DFT results

With r2SCAN, we obtain for AgRh3Zn4 [P4/mmm] (remark: metallic, and in good metals electrons carry most of the heat) a bulk over shear modulus of 2.40, a longitudinal sound speed of 4.96 km/s, a transverse sound speed of 2.57 km/s, a mean sound speed of 2.88 km/s, a Debye temperature of 357 K and a minimum lattice thermal conductivity of 0.98 W/(m K).